First-principles data

## CsOsF6 [R-3m]
DFT (PBEsol) results
B_0: 13 GPa

## Zr2NbTiSi4 [Pm]
DFT (r2SCAN) results
Nb-site bond length averaged over the 7 nearest neighbours: 2.708 Å

## AlB2 [P6/mmm], +1.2% uniaxial strain along [11-20]
SG4 results
average volume per atom: 8.5 Å3/atom

## ScAgCuIn [F-43m]
DFT (r2SCAN) results
average volume per atom: 17.7 Å3/atom

## Y4AgCd [P4/mmm]
SCAN+rVV10 results
density of states N(E) averaged over approximately E_F ± 0.2 eV: 1.611 states/eV per atom

## Hg3CdTe4 [P-43m]
DFT (r2SCAN) results
ρ: 7.168 g/cm³
average nearest-neighbor distance: 2.843 Å
cell parameter a: 6.571 Å
Hg-site bond length averaged over the 4 nearest neighbours: 2.847 Å

## Zn3Sn [R-3m]
PET-OMat-S (machine-learned potential) results
wavenumber of the lowest-lying optical phonon at the Brillouin zone centre (negative if imaginary): 42.38 cm-1

## Ca2RhNiGe2 [P-4m2]
HISS results
density of states N(E) averaged over approximately E_F ± 0.2 eV: 0.628 states/eV per atom
elastic stiffness coefficient c11: 126.5 GPa
elastic stiffness coefficient c12: 17.63 GPa
elastic stiffness coefficient c13: 49.76 GPa
elastic stiffness coefficient c33: 93.64 GPa
elastic stiffness coefficient c44: 37.59 GPa